First-principles data

When the recoil ejection of W from the surface of (110) surface of tungsten, initially bare, with 7.1 hydrogen atoms added per square nanometer (W kicked along the outward surface normal with 11.34 eV, bonded by 10 W-W and 3 W-H bonds, 1.07 Å beneath the topmost atom, 0.85 nm² supercell, T = 0 K, single trajectory) is calculated with r²SCAN molecular dynamics, the instantaneous restoring force experienced by W at time 166.67 fs is 1.06 eV/Å, the instantaneous restoring force experienced by W at time 216.58 fs is 0.46 eV/Å and the instantaneous restoring force experienced by W at time 272.83 fs is 0.21 eV/Å.